Q: What does scalar-relativistic r²SCAN give for the Cl–Hf pair (neutral atoms, isolated) (Φ = V/VC, with VC the bare-nucleus Coulomb repulsion, lowest electronic state found) (remark: not checked against measurements; lacks spin-orbit coupling, which matters here)?
A: The screening function of the repulsive pair potential at 1.6 Å is 0.000525, the screening function of the repulsive pair potential at 1.8 Å is -0.000125 and the screening function of the repulsive pair potential at 2 Å is -0.000470.

Q: What does scalar-relativistic r²SCAN give for the Ar–Cd pair (neutral atoms, isolated) (Φ = V/VC, with VC the bare-nucleus Coulomb repulsion, lowest electronic state found) (remark: not checked against measurements)?
A: The screening function of the repulsive pair potential at 0.25 Å is 0.182, the screening function of the repulsive pair potential at 0.3 Å is 0.146, the screening function of the repulsive pair potential at 0.35 Å is 0.116, the screening function of the repulsive pair potential at 0.4 Å is 0.0931, the screening function of the repulsive pair potential at 0.5 Å is 0.0626 and the screening function of the repulsive pair potential at 0.6 Å is 0.0442.

Task: estimate the scalar-relativistic r²SCAN result for the N–Sr pair (neutral atoms, isolated) (Φ = V/VC, with VC the bare-nucleus Coulomb repulsion, lowest electronic state found) (remark: not checked against measurements).
Answer: screening function of the repulsive pair potential at 1 Å 0.0109, screening function of the repulsive pair potential at 1.1 Å 0.00701, screening function of the repulsive pair potential at 1.2 Å 0.00443, screening function of the repulsive pair potential at 1.3 Å 0.00271, screening function of the repulsive pair potential at 1.4 Å 0.00153 and screening function of the repulsive pair potential at 1.5 Å 0.000691

Q: What does scalar-relativistic r²SCAN give for an isolated pair of neutral Br and Ir atoms (lowest electronic state found, the interaction energy over the bare nuclei's repulsion) (remark: not checked against measurements; lacks spin-orbit coupling, which matters here)?
A: The screening function of the repulsive pair potential at 1.1 Å is 0.00378, the screening function of the repulsive pair potential at 1.2 Å is 0.00255, the screening function of the repulsive pair potential at 1.3 Å is 0.00170, the screening function of the repulsive pair potential at 1.4 Å is 0.00110, the screening function of the repulsive pair potential at 1.5 Å is 0.000677 and the screening function of the repulsive pair potential at 1.6 Å is 0.000381.